Computed values

β-Ge3N4 (space group P63/m) by DFT (PBEsol) -> theoretical minimum direct energy gap 2.133 eV
Mg3GaAlO6 (space group R3m) by MACE-MPA-0 (machine-learned potential) -> V/N 11.3 Å3/atom
BiSbS3, two-dimensional (2D) nanosheet by rSCAN (remark: doubtful) -> electron affinity (EA) 5.27 eV
InAlNSb (space group P3m1), +2% uniaxial strain along [0001], other dimensions held by r²SCAN+SOC -> theoretical bandgap energy 0.00 eV
GaAl7P8 (space group Pm), [010] axis strained uniaxially by -1% by DFT (r2SCAN) -> direction-averaged hole mass m_h (harmonic mean) 0.452 m_0, E_strained − E_unstrained 0.903 meV per atom, σ (uniaxial, tension positive) -1.415 GPa
HfSnSe4 (space group P-4m2), P = 1.5 GPa by DFT (PBEsol) -> DOS near E_F (about ±0.2 eV) 0.197 states/eV per atom
Nb2O5 (niobium pentoxide) (space group Cmmm), [001] axis strained uniaxially by +1% by DFT (PBEsol) -> longest Nb bond length in the first coordination shell 2.210 angstrom, mean strain normal to the load axis -0.072 %
Bi2FeAlO6 (space group R3) by DFT (PBE) -> a-axis length 5.541 angstrom, unit-cell parameter c 13.86 angstrom, ρ_calc 8.069 g cm⁻³, mean nearest-neighbor separation 2.005 angstrom, shortest center-to-vertex distance in the Fe coordination polyhedron 1.956 angstrom, longest Fe bond length in the first coordination shell 2.200 angstrom